| Crystal | Symmetry | Theory | 450 nm reflectance [%] | 550 nm reflectance [%] | 633 nm reflectance [%] | 650 nm reflectance [%] |
|---|---|---|---|---|---|---|
| AlCr<sub>7</sub>Ta<sub>3</sub>V | No. 156 | r²SCAN | 62 | 60 | 59 | 59 |